crystal, space group, case, method, remark, result
TiS2, -, "In substituting for Ti in a sheet, 1 in 12", DFT (LDA), -, vacuum work function 6.21 eV
AlGaP2, "R3m, no. 160", "neutral phosphorus-on-aluminum antisite, 28-atom cell, from the pure elements", DFT-PBEsol, doubtful: it includes the strain energy of another functional's geometry, energy of formation 2.97 eV
AuCd-type IrMo(001) slab, -, 14.4 Å film, DFT-r2SCAN, -, density of states N(E) averaged over approximately EF ± 0.2 eV 0.824 states/eV per atom
BiNaS2, -, "(11-20) film, about 8 Å thick ({110} on the underlying cubic axes), with Sb for the outermost Bi", DFT-PBEsol, -, ionization potential 4.83 eV
TiSi3C4(11-20) slab, "P3m1, no. 156", 6.3 Å film, PET-OMAD-S (machine-learned potential), -, surface energy γ 2.30 J m⁻²
HfZrC2, R-3m, "neutral C vacancy, 28-atom cell, from the pure elements", DFT-PBEsol, -, energy of formation 1.31 eV
MnNiP, Pnma, "(010) surface, 5.2 Å film", MACE-MPA-0 (machine-learned potential), -, surface energy γ 1.77 J m⁻²
Zr2CN, "R-3m, no. 166", "oxygen incorporated on the carbon sublattice, 1 in 7", DFT-PBEsol, -, density of states N(E) averaged over approximately EF ± 0.4 eV 0.253 states/eV per atom
GaScIn2O6, "R3, no. 146", -, MACE-MPA-0 (machine-learned potential), -, Voigt–Reuss–Hill shear modulus 70.48 GPa; E_Hill 184.9 GPa; frequency of the highest optical mode at Γ in the computed cell 612.4 cm-1; alloy formation enthalpy from the R3c parent compounds InScO3 and InGaO3 8.341 meV per atom; ν_VRH 0.312; polycrystalline longitudinal elastic wave velocity vl 6.510 km s⁻¹
GeC7, "P-43m, no. 215", -, GFN1-xTB (tight binding), -, mixing energy relative to C and Ge in the Fd-3m structure 960.4 meV per atom
cubic ThO2, -, "fluorine incorporated on the oxygen sublattice, 1 in 16", SevenNet-0 (machine-learned potential), -, substitution energy E_sub 0.89 eV
NiRb2Te2(010) slab, "Immm, no. 71", 8.2 Å film, rev-vdW-DF2, -, ionization potential 3.55 eV